compound & symmetry & functional & result \\
\hline
GdScSi & #139 & DFT (r2SCAN) & Gd phonon band center 95 cm^-1; Sc phonon band center 181 cm^-1; Si phonon band center 238 cm^-1 \\
rhombohedral lanthanum chromite & - & r2SCAN+U & La phonon band center 128 cm^-1; Cr phonon band center 330 cm^-1; O phonon band center 411 cm^-1 \\